Simulation summary

compound & space group & functional & formation energy per atom [eV atom⁻¹] \\
\hline
Au1 Pd2 Sb1 & P4/mmm & r2SCAN & -0.23 \\
Fe2 Ni1 Rh1 & Cmmm & r2SCAN & -0.10 \\
SrYBO4 & P21/m & r2SCAN & -3.29 \\
Ba3Ce2UAs6 & C2/m & r2SCAN+rVV10 & -1.42 \\
Ac1 Na1 O4 Sr2 & P2/m & r2SCAN & -2.84 \\
Ti2CrGe2 & P4/mbm & r2SCAN & -0.48 \\
CrSBr & Pmmn & r2SCAN+rVV10 & -1.07 \\
Cr2 Ni3 Pt4 & C2/m & r2SCAN & -0.23 \\
Hf6Co5Pt & Cmmm & r2SCAN & -0.51 \\
technetium tribromide (TcBr3) & P63/mcm & r2SCAN+rVV10 & -0.49 \\
Fr2 I6 V1 & R-3m & r2SCAN+U+rVV10 & -1.02 \\
As2 Ba2 Se5 & Cc & r2SCAN+rVV10 & -1.11 \\
Ni2 Pu1 Rb2 S4 & C2/m & r2SCAN & -1.28 \\
Ca2 Ir2 Mg1 & C2/c & r2SCAN & -0.39 \\
Zn7 Zr1 & P4/mmm & r2SCAN & -0.13 \\
Fr2PdF4 & P4/mmm & r2SCAN & -2.33 \\
Ca1 Cu4 Sr1 & Immm & r2SCAN & -0.04 \\
Br6 Cs1 Ga1 U1 & P-31c & r2SCAN+U & -1.50 \\
TaPt6Ag & P4/mmm & r2SCAN & -0.46 \\
Br8 Ce2 Fr1 & P-1 & r2SCAN+U & -1.99 \\
C28H40B2N8Ni & P-1 & r2SCAN+rVV10 & -0.09 \\
N1 P2 Zr6 & C2/m & r2SCAN & -1.25 \\
Cr1 Rh4 Ti5 & P4/mmm & r2SCAN & -0.65 \\
Cu1 Mg2 Pd4 Sb1 & R-3m & r2SCAN & -0.52 \\
Rb3Cd2MnF9 & P-3m1 & r2SCAN+U & -2.83 \\
InSn2Bi & P4/mmm & r2SCAN+rVV10 & 0.14 \\
cesium tetrachloroaluminate (CsAlCl4) & Pnma & r2SCAN+rVV10 & -2.15 \\
Au6 Cs5 Rb1 & Immm & r2SCAN & -0.35 \\
C8H6F3NO & P-1 & r2SCAN+rVV10 & -0.55 \\
pyrochlore lanthanum dititanate & Fd-3m & r2SCAN & -3.58 \\
Mn4Co3Pt & Pmmm & r2SCAN & -0.25 \\
Br6 Cs1 Sr1 Ti1 & P1 & r2SCAN+U+rVV10 & -1.88 \\